The reaction C4H12NSi* + H2 → C4H13NSi + H* at a full inhibitor layer of bis(dimethylamino)dimethylsilane (bound by SiMe2(NMe2)2 + H* → SiC4H12N* + C2H7N; 2.1 per nm²) on amorphous SiO$_{2}$ with 4.1×10¹⁴ OH/cm² (1.45 nm² supercell, gas pressure 10 Pa) was studied in transition-state theory on r2SCAN+rVV10 (remark: this method missed its lab check on layers' densities and losses; one patch of a glass that a learned potential made; the loss may only thin the layer; the slab has a lower form), where its log10 of the net rate per site in s⁻¹ at 150 °C, for this reaction in the absence of competing ones equals -27.9, its log10 of the net rate per site in s⁻¹ at 250 °C, for this reaction in the absence of competing ones equals -22.0, its log10 of the net rate per site in s⁻¹ at 350 °C, for this reaction in the absence of competing ones equals -18.0 and its log10 of the net rate per site in s⁻¹ at 450 °C, for this reaction in the absence of competing ones equals -15.1.